Simulation summary

## single iridium adatom on suspended monolayer PtS2 (1T polytype) without defects
RPBE on r²SCAN+rVV10 geometries results
remark: the same calculation in r2SCAN+rVV10 missed its lab check; at its deepest site the atom has taken the place of one Pt, which it pushed off
binding energy (at its deepest site, against the free atom, positive if bound): 3.90 eV